Calculated properties

Within r2SCAN meta-GGA, an O atom (bonded to 3 In and 1 Ga; 2.49 Å from the defect) at interstitial H (charge +1; as a hydroxyl; nearest metals In at 2.4 Å, In at 2.5 Å, Ga at 2.6 Å, In at 2.8 Å and In at 3.0 Å) in amorphous multicomponent oxide with In, Ga and Zn cations in a mole ratio of 2:1:1 (remark: such values missed their lab check; a learned potential made the glass) is found to have an electric quadrupole coupling constant C_Q of the O-17 nucleus of -3.36 MHz and an asymmetry η_Q of the quadrupole coupling tensor of 0.20. Within HSE06 on r²SCAN geometries, an O atom (bonded to 3 Ga; 2.46 Å from the defect) at an O vacancy (charge +2; the missing O was bonded to 3 Ga; nearest metals Ga at 2.1 Å, Ga at 2.1 Å, Ga at 2.3 Å, Ga at 2.7 Å and Ga at 3.1 Å) in amorphous Ga2O3 (remark: such values missed their lab check; a learned potential made the glass) is found to have an electric quadrupole coupling constant C_Q of the O-17 nucleus of 6.28 MHz. An O atom (bonded to 1 In and 3 Zn; 3.38 Å from the defect) at an O vacancy (charge +2; the missing O was bonded to 1 In and 3 Zn; nearest metals Zn at 2.0 Å, Zn at 2.2 Å, Zn at 2.5 Å, In at 2.6 Å and Zn at 3.4 Å) in amorphous In-Zn-O with In:Zn = 1:1 was studied in HSE06 on r²SCAN geometries (remark: such values missed their lab check; a learned potential made the glass), where its electric quadrupole coupling constant C_Q of the O-17 nucleus equals 2.52 MHz. Within HSE06 on r²SCAN geometries, an O atom (bonded to 2 In and 1 Zn; 3.75 Å from the defect) at an O vacancy (charge +2; the missing O was bonded to 2 In and 1 Ga; nearest metals In at 2.2 Å, Ga at 2.3 Å, Zn at 2.8 Å and In at 3.3 Å) in amorphous InGaZnO4 of low density (4.75 g/cm³) (remark: such values missed their lab check; a learned potential made the glass; includes a lasting rearrangement of the glass) is found to have an electric quadrupole coupling constant C_Q of the O-17 nucleus of 3.94 MHz.